{"formula": "Hf2Ta6B6C5", "sg": "P-6m2", "xc": "r²SCAN", "density [g/cm³]": 13.08, "energy above competing phases [meV/atom]": 96, "cohesive energy [eV/atom]": 7.87, "states at Fermi level [per eV per atom]": 0.20}
{"formula": "CsAgSiTe3", "sg": "Cmcm", "xc": "HSEsol", "calculated least direct gap [eV]": 1.86, "density [g/cm³]": 4.76, "energy above competing phases [meV/atom]": 22}
{"formula": "Te2SO7", "sg": "Pmn21", "case": "gap: HSE06", "xc": "the Bethe-Salpeter equation (on r2SCAN's bands)", "binding energy of the lowest singlet exciton by the Bethe-Salpeter equation [eV]": 0.710, "height of the first bright exciton above the lowest singlet [meV]": 0.000, "separation of the lowest singlet from the first that isn't dark [meV]": 0.000, "total oscillator strength of the first bright exciton [per nm³]": 3.07, "best-polarised oscillator strength of the first bright exciton [per nm³]": 9.2, "height of the lowest singlet exciton above the lowest triplet [meV]": 415.7}
{"formula": "NdCo9Si4", "sg": "I4/mcm", "xc": "r²SCAN", "bulk modulus [GPa]": 196}